Calculated properties

According to r2SCAN+rVV10, the reaction PH2C(CH3)3(g) → PH2* + C(CH3)3* (dissociative adsorption) at two bonded surface atoms (bare Si and bare Si) on otherwise hydrogen-covered silicon (110) surface (surface cell area 1.25 nm²) has a difference in zero-point energy between the product and the separated reactants (product minus reactants) of 0.01 eV.